## GaSF (P3m1, No. 156), 2D sheet, 1L nanosheet
DFT-r2SCAN results
remark: doubtful: it includes the strain energy of another functional's geometry
formation energy: -1.53 eV per atom

## Al5Mn2Sc (I4/mmm, No. 139), neutral antisite Al on the Sc sublattice, 32 atoms per supercell
DFT-PBEsol results
density of states within about 0.4 eV of the Fermi level: 0.526 states/eV per atom
spin polarisation near the Fermi level: -21.03 %
net spin moment of the cell: 17.07 μB
largest spin moment on one atom: 2.222 μB

## Au3Ag7In2 (P3m1), neutral Au-on-Ag antisite (site 3 of 7), 48-atom cell
DFT-r2SCAN results
density of states within about 0.4 eV of the Fermi level: 0.309 states/eV per atom

## GeBiTe3 (P2_1/m, No. 11), 2D sheet, 1L nanosheet
rVV10 results
work function: 5.20 eV

## VTi2HfO8 (Immm, No. 71)
DFT-HSE06 results
calculated band gap: 2.17 eV

## Ga4Ca (I4/mmm, No. 139), Na on the Ca site, 1 out of 9
r²SCAN+SOC results
remark: doubtful
density of states within about 0.4 eV of the Fermi level: 0.229 states/eV per atom

## Ni6YGe6 (P6/mmm, No. 191), (10-11)-oriented surface, 3.8 Å thick
r²SCAN+rVV10 results
work function: 4.55 eV

## HfGe3Si2N8 (C2/m, No. 12), neutral antisite Ge on the Si sublattice, 28-atom supercell, elemental reference states
SevenNet-l3i5+D3(BJ) (machine-learned potential) results
formation energy: 2.34 eV

## ordered Mg0.25Cd0.75Te (Amm2, No. 38), Bi on the Te site (next to 2 Cd and 2 Mg), 1 out of 16
GAM results
remark: doubtful: it includes the strain energy of another functional's geometry
substitution energy: 2.25 eV

## Ni2Ru4ScHf5 (I4/mmm, No. 139)
DFT-r2SCAN results
formation energy: -0.68 eV per atom

## ReMn3O6 (P2_1/c, No. 14), (010)-oriented surface, 7.8 Å thick
r²SCAN+rVV10 results
remark: not the ground state; doubtful
density of states within about 0.2 eV of the Fermi level: 0.194 states/eV per atom
spin polarisation near the Fermi level: -93.58 %

## ZrTaCSn (P-3m1, No. 164), B on the C site (next to 6 Zr), 1 out of 8
DFT-r2SCAN results
remark: doubtful
substitution energy: 0.85 eV

## SnGe9Si6 (R3m), neutral Ge vacancy (site 7 of 9), 48-atom cell, from the pure elements
DFT-HSE06 results
remark: doubtful: it includes the strain energy of another functional's geometry
formation energy: 3.17 eV

## Pd4Ni (I4/mmm), (101) surface, 8.1 Å film
DFT-r2SCAN results
remark: doubtful: two programs disagree under PBEsol
magnetic moment: 0.51 μB per atom

## D019 GaFe3
HSEsol results
density of states within about 0.2 eV of the Fermi level: 0.382 states/eV per atom
spin polarisation near the Fermi level: -43.45 %
largest spin moment on one atom: 2.859 μB
experiment: GaFe3 (Fm-3m): ordered moment = 1.5 μB (for Fe, 298 K, site A)

## Ti5TaN6 (C2/m), (010) surface, 13.5 Å film
SOGGA results
work function: 3.16 eV

## La4PoTe3 (Pm-3m), Bi substituting for Po, 1 in 4
DFT-r2SCAN results
density of states within about 0.4 eV of the Fermi level: 0.685 states/eV per atom

## NbVO4 (Pbcn, No. 60), (010)-oriented surface, 11.5 Å thick
DFT-r2SCAN results
remark: doubtful: the gap is so narrow that the bands may be crossed or inverted
calculated band gap: 0.06 eV

## alpha-Nb2C (Pnma, No. 62), (010)-oriented surface, 6.1 Å thick
PET-OMAD-S (machine-learned potential) results
surface energy: 3.13 J/m²

## WIr8 (I4/mmm), Cu substituting for Ir (next to 11 Ir and 1 W), 1 in 24
DFT-r2SCAN results
density of states within about 0.4 eV of the Fermi level: 0.774 states/eV per atom

## Ga2Co3V (P4/mmm, No. 123), (101)-oriented surface, 10.4 Å thick
vdW-DF2 results
work function: 4.63 eV

## TaRh2Ga (P4/mmm), neutral Rh-on-Ta antisite, 32-atom cell
DFT-r2SCAN results
largest shift of a host atom: 0.168 Å

## D022 Al3Nb
r²SCAN+rVV10 results
density of states within about 0.2 eV of the Fermi level: 0.139 states/eV per atom

## BaPt4Si4 (I4/m), (100) surface, 16.9 Å film
DFT-r2SCAN results
surface energy: 1.27 J/m²